First-principles data

Compound & System & Functional & Remark & Result \\
\hline
exchange reaction SiH2ClCH3(g) + BH3(g) → SiH3Cl(g) + BH2CH3(g) & - & ωB97M-V//ωB97X-D3(BJ) & not checked against measurements & H(products) − H(reactants) at 298 K -3.7 kJ/mol; Gibbs free energy change for the reaction at 100 °C and 1 bar -8.3 kJ/mol; Gibbs free energy change for the reaction at 200 °C and 1 bar -9.4 kJ/mol; Gibbs free energy change for the reaction at 300 °C and 1 bar -10.5 kJ/mol; Gibbs free energy change for the reaction at 400 °C and 1 bar -11.5 kJ/mol \\
the gas-phase abstraction Si(CH3)3(N(CH3)2) + CF3 → Si(CH3)3(N(CH2)(CH3)) + CHF3 & - & PBE0-D3(BJ)//ωB97X-D3(BJ) & - & H(products) − H(reactants) at 298 K -60.5 kJ/mol \\
exchange reaction W(CH3)3F3(g) + Al(CH3)3(g) → W(CH3)4F2(g) + Al(CH3)2F(g) & - & PBE0-D3(BJ)//ωB97X-D3(BJ) & not checked against measurements & H(products) − H(reactants) at 298 K -46.2 kJ/mol \\
Rh(CH2CHCH2)3 + PH3 → Rh(CH2CHCH2)2(PH2) + CH3CHCH2 (gas-phase protonolysis) & - & r2SCAN-D4//ωB97X-D3(BJ) & the same calculation in ωB97M-V missed its lab check on transition metals' reaction enthalpies & H(products) − H(reactants) at 298 K -15.7 kJ/mol \\
the gas-phase ligand exchange RhF6 + Ga(CH3)3 → Rh(CH3)F5 + Ga(CH3)2F & - & PW6B95-D3(BJ)//ωB97X-D3(BJ) & not checked against measurements; a species has a lower, rearranged form; a species is a high-lying quartet, not what would really form & H(products) − H(reactants) at 298 K -211.2 kJ/mol \\
the gas-phase oxidative addition Rh(hfac)(CO)2 + HCl → RhH(hfac)Cl(CO)2 & hfac: hexafluoroacetylacetonate & r2SCAN-D4//ωB97X-D3(BJ) & the same calculation in ωB97M-V missed its lab check on transition metals' reaction enthalpies & H(products) − H(reactants) at 298 K 3.4 kJ/mol \\
gas-phase abstraction Sc(acac)3 + OH → Sc(CH3C(O)CHC(CH2)O)(acac)2 + H2O & acac: acetylacetonate & r2SCAN-D4//ωB97X-D3(BJ) & the same calculation in ωB97M-V missed its lab check on transition metals' reaction enthalpies & H(products) − H(reactants) at 298 K -106.6 kJ/mol \\
ZrCl2F2 + HF → ZrClF3 + HCl (gas-phase protonolysis) & - & CCSD(T)//ωB97X-D3(BJ) & the same calculation in ωB97M-V missed its lab check on transition metals' reaction enthalpies & H(products) − H(reactants) at 298 K -21.0 kJ/mol \\
gas-phase reaction Hf(N(CH3)2)3Cp + Si(NH2)4 → Hf(N(CH3)2)3(NH2) + Si(NH2)3(cyclo[CHCHCHCHCH]) & second reactant: a molecular model of an amino group; surface modeled: silicon nitride & PW6B95-D3(BJ)//ωB97X-D3(BJ) & not checked against measurements & H(products) − H(reactants) at 298 K 143.4 kJ/mol \\
gas-phase abstraction Rh(EtCp)(cod) + H → Rh(cyclo[C(CH2CH2)CHCHCHCH])(cod) + H2 & cod: 1,5-cyclooctadiene & PW6B95-D3(BJ)//ωB97X-D3(BJ) & the same calculation in ωB97M-V missed its lab check on transition metals' reaction enthalpies & H(products) − H(reactants) at 298 K -9.9 kJ/mol \\
the gas-phase insertion RhH(CO)4 + GeH2 → Rh(GeH3)(CO)4 & - & r2SCAN-D4//ωB97X-D3(BJ) & the same calculation in ωB97M-V missed its lab check on transition metals' reaction enthalpies & H(products) − H(reactants) at 298 K -227.8 kJ/mol \\
exchange reaction RhHCl2(g) + SiH4(g) → RhH2Cl(g) + SiH3Cl(g) & - & PBE0-D3(BJ)//ωB97X-D3(BJ) & not checked against measurements & H(products) − H(reactants) at 298 K -50.5 kJ/mol \\